We ran r2SCAN+rVV10//rev-vdW-DF2 on CH3OH* -> CH3O* + H* on δ-Ni2Si(100) with Ni termination, in the b < a < c setting (remark: not checked against measurements) and found that its Δ_rE for separately adsorbed species is -0.32 eV.